First-principles data

α-Al2O3, F dopant on an O site next to an Al-site vacancy (F_O–V_Al), charge 0, spin 1, about C1 symmetry, nucleus: Al with 6 O at 1.82 to 1.99 Å, 1.93 Å from the atom with the most spin; DD-PBE0 on HSE06 geometries (remark: the isotropic part lacks core polarization); isotropic hyperfine parameter a for ²⁷Al: -12.4 MHz; ²⁷Al dipolar hyperfine coupling b (A∥ = a_iso + 2b): 0.71 MHz